First-principles data

Within SevenNet-l3i5 (machine-learned potential), RbClF (I4/mmm, No. 139) is found to have a compression modulus of 17 GPa.

Within PBEsol, Zr$_6$PdSe$_2$ (P$\bar{6}$2m, No. 189) is found to have a compression modulus of 132 GPa.

Within PBEsol, La$_2$Cu$_2$Al$_3$Ga$_3$ (C2, No. 5) is found to have a compression modulus of 90 GPa.

Sr3ZnIn (Cmcm) was studied in PET-OMat-S (machine-learned potential), where its compression modulus equals 19 GPa.